## CaNi2Ga (space group P63/mmc), (11-20) surface, 10.2 Å film
DFT-HSE06 results
remark: doubtful
average DOS within approximately ±0.2 eV of the Fermi level: 0.581 states/eV per atom

## PtCuAl3(11-20) slab (space group P3m1), 6.3-Å-thick slab
DFT-r2SCAN results
average DOS within approximately ±0.2 eV of the Fermi level: 0.312 states/eV per atom

## Pd8Al, (001) film, about 8 Å thick
DFT-PBEsol results
average DOS within approximately ±0.2 eV of the Fermi level: 1.183 states/eV per atom

## Co5Pd(11-20) slab (space group P-3m1), 7.6-Å-thick slab
DFT-PBEsol results
average DOS within approximately ±0.2 eV of the Fermi level: 1.031 states/eV per atom
spin polarization ratio near the Fermi energy: -72.79 %
maximum spin magnetic moment on a single atom: 1.952 μ_B

## Ca3Pt2In3 (space group P-62m), (10-10) surface, 12.7 Å film
DFT-PBEsol results
remark: doubtful
average DOS within approximately ±0.2 eV of the Fermi level: 0.528 states/eV per atom

## Nb5VW4(101) slab (space group P4/mmm), 9.4-Å-thick slab
DFT-r2SCAN results
average DOS within approximately ±0.2 eV of the Fermi level: 0.947 states/eV per atom

## Y4RuCu3(110) slab (space group P4/mmm), 7.2-Å-thick slab
DFT (LDA) results
average DOS within approximately ±0.2 eV of the Fermi level: 0.835 states/eV per atom

## Pd2Au2Ag3 (space group C2/m)
DFT-PBEsol results
average DOS within approximately ±0.2 eV of the Fermi level: 0.311 states/eV per atom